First-principles data

| compound | symmetry | system | method | remark | result |
|---|---|---|---|---|---|
| Cu2 Hf1 Se4 Tl2 | C2/m | (0 1 0) slab, 5.8 Å slab | PBEsol | - | surface energy σ 0.48 J/m² |
| Mo3 Ru1 | Pm-3n | Ag dopant on a Ru site, 1 out of 8 | r²SCAN+SOC | - | substitution energy E_sub 1.63 eV |
| Fe4 Mo1 | I4/m | (1 1 0) slab, 13.5 Å slab | r2SCAN | doubtful | work function 3.82 eV |
| Ir9 Nb2 Rh1 | P4/mmm | neutral Ir vacancy (site 4 of 4), vs. pure elements, 48 atoms/cell | HSE06 | doubtful: it includes the strain energy of another functional's geometry | E_form 2.89 eV |